According to r²SCAN, V2MoRu5 (space group Fmm2) has an elastic constant (C44) of 30.6 GPa, an elastic constant (C55) of 104 GPa and an elastic constant (C66) of 111 GPa.

According to r²SCAN, CsRbHg2F8 (space group I-4) has a mean Bader charge (Cs) of 0.94 e, a mean Bader charge (Rb) of 0.92 e, a mean Bader charge (Hg) of 1.59 e and a mean Bader charge (F) of -0.63 e.

At the r²SCAN+rVV10 level, C15H12BrNO (space group P21) shows a mean Bader basin volume (C) of 10.4 Å³, a mean Bader basin volume (H) of 5.9 Å³, a mean Bader basin volume (O) of 16.6 Å³, a mean Bader basin volume (N) of 16.0 Å³ and a mean Bader basin volume (Br) of 38.5 Å³.

According to r²SCAN+rVV10, C17H20F2N4O3S (space group P1) has an electrons per atom (filled shells, N 2p) of 3.5, a band centre from the valence band top (filled shells, N 2p) of -4.60 eV, an electrons per atom (filled shells, S 3p) of 1.4, a band centre from the valence band top (filled shells, S 3p) of -7.90 eV, an electrons per atom (filled shells, F 2p) of 5.2 and a band centre from the valence band top (filled shells, F 2p) of -6.68 eV.

At the r²SCAN level, Ba2Pt6InSi (space group C2/m) shows a states at the Fermi level per eV per atom of its element (Ba 5d) of 0.16, a states at the Fermi level per eV per atom of its element (Pt 5d) of 0.22, a states at the Fermi level per eV per atom of its element (In 5s) of 0.071, a states at the Fermi level per eV per atom of its element (In 5p) of 0.33 and a states at the Fermi level per eV per atom of its element (Si 3p) of 0.33.

At the r²SCAN+U level, Ba2UF8 (space group I4/mmm) shows a magnetic moment of 0.18 μB per atom.

At the r²SCAN level, Ag3Au12In (space group P-6m2) shows an electrons per atom (filled shells, In 5p) of 2.5 and a band centre from the Fermi level (filled shells, In 5p) of -4.38 eV.

At the r²SCAN level, FeCoGaAl (space group Pmmm) shows a permittivity at 633 nm (ε1) of 0.62 and a permittivity at 633 nm (ε2) of 17.

At the r²SCAN level, La2PdAg (space group P21/m) shows an elastic constant (C44) of 16.1 GPa, an elastic constant (C55) of 6.7 GPa, an elastic constant (C66) of 18.8 GPa, an elastic constant (C15) of 4.4 GPa, an elastic constant (C25) of 4.7 GPa and an elastic constant (C35) of -0.5 GPa.

At the r²SCAN level, La6Mg23Ir (space group Fm-3m) shows a mean Bader basin volume (La) of 28.8 Å³, a mean Bader basin volume (Mg) of 24.7 Å³ and a mean Bader basin volume (Ir) of 33.7 Å³.

At the r²SCAN+rVV10 shifted to the HSE06 gap level, (CH6N3)(BF4) (space group R3m) shows a refractive index at 589 nm (across c) of 1.53 and a refractive index at 589 nm (along c) of 1.39.

At the r²SCAN level, Zr2RuPt5 (space group Pbam) shows a permittivity at 633 nm (ε1) of 16 and a permittivity at 633 nm (ε2) of 26.

At the r²SCAN level, C13H14BrNO3 (space group C2) shows a r2SCAN gap without the coupling of 4.40 eV.

According to r²SCAN, Ca6Al7 (space group R-3m) has a plasma frequency of 3.54 eV, a rms Fermi velocity of 4.68 ×10⁵ m/s, a resistivity times mean free path of 19.6 ×10⁻¹⁶ Ω m², a lowest plasma frequency of 2.13 eV, a highest plasma frequency of 4.06 eV and a resistivity times mean free path along best axis of 15.5 ×10⁻¹⁶ Ω m².

According to r²SCAN+rVV10, C14H12BBrF4O2 (space group P-1) has a field gradient Vzz (B) of -0.094 ×10²¹ V/m², a field gradient's asymmetry (B) of 0.81, a quadrupole coupling size (B) of 0.093 MHz, a highest NQR line (B) of 0.051 MHz, a field gradient Vzz (Br) of -73.5 ×10²¹ V/m² and a field gradient's asymmetry (Br) of 0.52.

At the r²SCAN level, ThNbN3 (space group Cmcm) shows a bulk over shear modulus of 2.53, a longitudinal sound speed of 5.73 km/s, a transverse sound speed of 2.92 km/s, a mean sound speed of 3.27 km/s, a Debye temperature of 395 K and a minimum lattice thermal conductivity of 1.1 W/(m K).

According to r²SCAN+SOC, Y2CoIn (space group P4/mmm) has a spin magnetisation of 0.12 T.

According to r²SCAN, RbNa2LiH4 (space group Cmcm) has an electron mass (along b) of 0.52 m_e, an electron mass (along a) of 0.67 m_e and an electron mass (along c) of 0.77 m_e.

According to HSE, CsSrAsCl6 (space group P312) has a calculated band gap of 4.53 eV.

At the r²SCAN+SOC level, NaLiS (space group Pnma) shows a valence split off energy of 0.080 eV, a valence spin splitting of 0.00 meV, a valence spin splitting coefficient α of 0.00 eV Å, a conduction spin splitting of 0.00 meV and a conduction spin splitting coefficient α of 0.00 eV Å.

At the r²SCAN level, Ca3Mg7Zn4 (space group C2/m) shows a reflectance (450 nm) of 69 %, a reflectance (550 nm) of 75 %, a reflectance (633 nm) of 80 % and a reflectance (650 nm) of 80 %.

At the r²SCAN level, Y4RhSeS2 (space group P2/m) shows a reflectance (450 nm) of 36 %, a reflectance (550 nm) of 36 %, a reflectance (633 nm) of 28 % and a reflectance (650 nm) of 26 %.

At the r²SCAN level, RbAg3SeS (space group C2/m) shows an energy above hull of 0.0 meV/atom, a cohesive energy of 2.99 eV/atom and a density of 5.97 g/cm³.

At the r²SCAN+rVV10 level, C14H13N4O6V (space group P-1) shows a mean Bader basin volume (V) of 7.4 Å³, a mean Bader basin volume (C) of 9.4 Å³, a mean Bader basin volume (O) of 15.7 Å³, a mean Bader basin volume (N) of 10.7 Å³ and a mean Bader basin volume (H) of 6.2 Å³.